Calculated properties

crystal, symmetry, case, functional, result
Zr5Zn4, I4/mmm, (100) surface, DFT (r2SCAN), surface energy 1.94 J/m²
MgAlB₆, Cmce, -, DFT (r2SCAN), energy of formation 0.03 eV per atom
La8TcNi, I-4m2, -, DFT (r2SCAN), energy of formation -0.11 eV per atom
CaNb₂O₄, Pbcm, -, "HSE06, of the electrons alone, at long wavelengths", birefringence 1.187; refractive index 2.780
LiZrIrSn, F-43m, -, r2SCANh, net moment 0.00 μB per atom
AgCuHgZnBr₆, C2, -, r2SCANh, calculated least direct gap 1.81 eV; density 5.05 g/cm³; energy above competing phases 15 meV/atom
CdIn, R3̄m, -, DFT-LDA, energy of formation 0.04 eV per atom
Y4TaN5, I4, -, DFT (r2SCAN), density 7.36 g/cm³; energy above competing phases 63 meV/atom; cohesive energy 6.61 eV/atom; states at Fermi level 0.22 per eV per atom
SrHgO₂, R3̄m, -, r2SCAN's harmonic phonons, "zero-point shift of the gap at a fixed lattice, with r2SCAN's phonons -316 meV; shift of the gap at 300 K at a fixed lattice, with r2SCAN's phonons -502 meV"
cadmium aluminum oxide, R3̄, -, hybrid DFT (HSE06), calculated least direct gap 4.55 eV
lanthanum monosulphide, P6₃/mmc, (101̄2) surface, DFT (r2SCAN), surface energy 0.87 J/m²
Cu₃VSeS₃, R3m, "temperature: 300, grain: 50", r2SCAN+rVV10, lattice thermal conductivity in its best direction at 300 K by the Boltzmann equation in r2SCAN 11.58 W/(m K); mean lattice thermal conductivity with one isotope of each element at 300 K by the Boltzmann equation in r2SCAN 11.00 W/(m K); share of the heat-carrying phonons' scattering that is by four-phonon collisions at 300 K by the Boltzmann equation in r2SCAN 14.4 %; free path beyond which half of the heat is carried at 300 K by the Boltzmann equation in r2SCAN 145.3 nm; lattice thermal conductivity along a at 300 K by the Boltzmann equation in r2SCAN 10.33 W/(m K); lattice thermal conductivity along b at 300 K by the Boltzmann equation in r2SCAN 10.33 W/(m K)
TlAlTe₂, I4/mcm, -, r2SCAN+rVV10, volume 31.0 Å³ per atom
HfBeSi, P6₃/mmc, -, DFT (r2SCAN), net moment 0.00 μB per atom
silicon(IV) sulfide, I4₁/a, "wavelength: 248, thickness: 2000, diameter: 50, bias: 3, gap: HSE06, bands: semilocal", "a photodiode's simulation (drift-diffusion, with HSE06's gap and AMSET on r2SCAN's bands)", photodiode bandwidth 2.66 GHz; quantum efficiency at 248 nm 100 %; bandwidth-efficiency product 2.66 GHz; saturation current density 111.4 A/cm²
SmRh₃O₆, C2/m, -, DFT (r2SCAN), volume 12.8 Å³ per atom